DFT results

[r²SCAN] MgCd2Zn3Se6 in Pmm2: energy of formation = -0.9 eV/atom
[r²SCAN] ZrNi4Ga in F-43m: energy of formation = -0.4 eV/atom
[r²SCAN] Na2LiRhCl6 in R3: energy of formation = -1.6 eV/atom
[r²SCAN] KTlPbI4 in Cm: energy of formation = -1.2 eV/atom